Calculated properties

crystal; symmetry; system; theory; remark; result
NbZrN2; P3m1; -; DFT (PBEsol); -; "a-axis lattice constant 3.042 Å; lattice parameter c 5.515 Å"
AlInMgO4; R3m; Hg_Al defect, on 1 of 4 sublattice sites; PBE+D3; doubtful: it includes the strain energy of another functional's geometry; substitution energy E_sub 8.27 eV
ordered Rb0.25Na0.75O3; I-42m; -; SevenNet-l3i5 (machine-learned potential); -; heat of formation -0.57 eV/atom
L11 CuNi; -; -; DFT (PBEsol); doubtful; net magnetic moment μ 0.09 Bohr magnetons per atom
ordered Zr0.5Ti0.5Si2; F222; -; WC; doubtful: it includes the strain energy of another functional's geometry; heat of formation -0.62 eV/atom
NdRh2Si2; I4/mmm; (100) surface, 6.0 Å film; DFT (PBE); -; calculated band gap 0.00 eV
L12 Ni3Fe; Pm-3m; (111) surface, 8.2 Å film; DFT (PBE); -; surface energy σ 1.99 J/m²
HfSn3O8; P-42m; -; r2SCAN meta-GGA; -; calculated band gap 2.17 eV